Computed values

- HgPbSe2 in P-4m2, +3% biaxial strain in the (110) plane, other dimensions held: HSE06 mean distance to the nearest neighbour 2.821 Å, shortest distance from Se to its first shell of neighbours 2.758 Å, longest distance from Se to its first shell of neighbours 3.011 Å
- Cu2Ga2STe3 in C2, +2% biaxial strain in the (001) plane: r2SCAN volume 25 Å³/atom
- Al1 H1 O3 Sr2 in I4mm, no. 107, under biaxial strain of +3% in the (110) plane: r2SCAN volume 14 Å³/atom
- Li3 Zn1 in Pm-3m, no. 221: HSEsol density of states within about 0.2 eV of the Fermi level 0.356 states/eV per atom, mean Fermi velocity 8.895 10⁵ m/s
- Y2RhAgAl4 in Amm2: MS0 density of states within about 0.2 eV of the Fermi level 0.439 states/eV per atom
- Zr3Ru6Sn2Ge in Immm: r2SCAN mean distance from Ge to its 8 nearest neighbours 2.724 Å
- HfPbGe2O8 in C2/m: r2SCAN volume 11 Å³/atom
- Ag1 As1 Pd2 in Fm-3m, no. 225: rVV10 density of states within about 0.2 eV of the Fermi level 0.468 states/eV per atom, mean Fermi velocity 5.878 10⁵ m/s
- ScPd2Zn in P4/mmm: PBEsol (remark: without LO-TO splitting) highest zone-center phonon 235 cm-1
- K1 O2 Tl1 in P-3m1, no. 164: r2SCAN density 7.140 g/cm³, mean distance to the nearest neighbour 2.436 Å, lattice constant a 3.404 Å, lattice constant c 6.385 Å, mean distance from the Tl site to its 6 nearest neighbours 2.325 Å
- As2 La1 Ru1 in R-3m, no. 166: PBEsol bulk modulus 120 GPa
- Ta2 Zr1 in Fd-3m, no. 227: SCAN density of states within about 0.2 eV of the Fermi level 1.926 states/eV per atom
- La1 Se1 Si1 Y1 in R3m, no. 160, using the LaYGeSe cell parameters: LDA density of states within about 0.2 eV of the Fermi level 0.293 states/eV per atom, mean Fermi velocity 3.946 10⁵ m/s
- Al1 Cs2 F8 Ga1 in I4/mmm, no. 139: optB88-vdW volume 16 Å³/atom
- Ba4 Se3 Te1 in I4/mmm, no. 139: PBEsol (remark: doubtful) electron effective mass 0.38 m_e
- Cr1 Ni1 P1 in P-62m, no. 189: PBEsol+DMFT largest lasting moment of a d shell in the paramagnet 2.348 μB, largest instantaneous moment of a d shell 2.942 μB